Computed values

non-crystalline 62ZrO2–38TiO2 (mol%)
functional: r²SCAN+rVV10
remark: a learned potential made the glass
isochoric specific heat capacity from harmonic phonons at 500 K: 0.622 J g⁻¹ K⁻¹
isochoric specific heat capacity from harmonic phonons at 600 K: 0.644 J g⁻¹ K⁻¹